DFT results

Crystal  Case  Functional  Remark  Result
gas-phase reaction SiH3(NHtBu) → SiH3 + NHtBu  -  ωB97M(2)//PBE0-D3(BJ)  not checked against measurements  bond strength as the dissociation enthalpy at T = 298 K 408.5 kJ mol⁻¹
the gas-phase reaction GaMe2(O2CH) → GaMe2 + O2CH  -  r2SCAN-D4//PBE0-D3(BJ)  not checked against measurements  bond strength as the dissociation enthalpy at T = 298 K 453.2 kJ mol⁻¹
the gas-phase reaction Zn(iPr-amd)2 → Zn(iPr-amd) + iPr-amd  iPr-amd: N,N'-diisopropylacetamidinato  r2SCAN-D4//PBE0-D3(BJ)  not checked against measurements  bond strength as the dissociation enthalpy at T = 298 K 355.1 kJ mol⁻¹
gas-phase reaction Mg(NHtBu)2 → Mg(NHtBu) + NHtBu  -  r2SCAN-D4//PBE0-D3(BJ)  not checked against measurements  bond strength as the dissociation enthalpy at T = 298 K 299.3 kJ mol⁻¹
gas-phase reaction PtBr2 → PtBr + Br  -  r2SCAN-D4//PBE0-D3(BJ)  not checked against measurements; spin-orbit coupling is treated only roughly; the program warned about an electronic state  bond strength as the dissociation enthalpy at T = 298 K 328.6 kJ mol⁻¹
gas-phase reaction ZnMe(SiMe3) → ZnMe + SiMe3  -  CCSD(T)//PBE0-D3(BJ)  -  bond strength as the dissociation enthalpy at T = 298 K 291.8 kJ mol⁻¹
gas-phase reaction TiCl4(OMe2) → TiCl4 + Me2O  -  ωB97M(2)//PBE0-D3(BJ)  not checked against measurements  bond strength as the dissociation enthalpy at T = 298 K 41.3 kJ mol⁻¹
gas-phase reaction SnCpMe3 → SnMe3 + Cp  -  ωB97M(2)//PBE0-D3(BJ)  not checked against measurements  bond strength as the dissociation enthalpy at T = 298 K 250.2 kJ mol⁻¹
the gas-phase reaction Ca(OEt)2 → Ca(OEt) + OEt  -  ωB97M-V//PBE0-D3(BJ)  not checked against measurements  bond strength as the dissociation enthalpy at T = 298 K 399.9 kJ mol⁻¹; ΔrG (298 K, 1 bar) 354 kJ mol⁻¹; ΔrG (500 K, 1 bar) 320 kJ mol⁻¹; ΔrG (700 K, 1 bar) 286 kJ mol⁻¹
the gas-phase reaction SiF3(dmae) → SiF3 + dmae  dmae: 2-dimethylaminoethoxo  r2SCAN-D4//PBE0-D3(BJ)  not checked against measurements  bond strength as the dissociation enthalpy at T = 298 K 491.6 kJ mol⁻¹
the gas-phase reaction SnEtCl3 → SnEtCl2 + Cl  -  ωB97M(2)//PBE0-D3(BJ)  -  bond strength as the dissociation enthalpy at T = 298 K 369.6 kJ mol⁻¹
the gas-phase reaction NbHF4 → NbF4 + H  -  ωB97M(2)//PBE0-D3(BJ)  not checked against measurements  bond strength as the dissociation enthalpy at T = 298 K 230.7 kJ mol⁻¹
gas-phase reaction VO(NH2)3 → VO(NH2)2 + NH2  -  r2SCAN-D4//PBE0-D3(BJ)  not checked against measurements  bond strength as the dissociation enthalpy at T = 298 K 315.3 kJ mol⁻¹
gas-phase reaction InMe3(NMe3) → InMe3 + NMe3  -  CCSD(T)//PBE0-D3(BJ)  -  bond strength as the dissociation enthalpy at T = 298 K 86.3 kJ mol⁻¹
gas-phase reaction Zr(NMe2)(OMe)3 → Zr(OMe)3 + NMe2  -  ωB97M-V//PBE0-D3(BJ)  not checked against measurements  bond strength as the dissociation enthalpy at T = 298 K 351.2 kJ mol⁻¹; ΔrG (298 K, 1 bar) 296 kJ mol⁻¹; ΔrG (500 K, 1 bar) 256 kJ mol⁻¹; ΔrG (700 K, 1 bar) 217 kJ mol⁻¹
the gas-phase reaction ZnMe2(NCMe) → ZnMe2 + MeCN  NCMe: acetonitrile  ωB97M(2)//PBE0-D3(BJ)  not checked against measurements; a ligand is only loosely held  bond strength as the dissociation enthalpy at T = 298 K 14.0 kJ mol⁻¹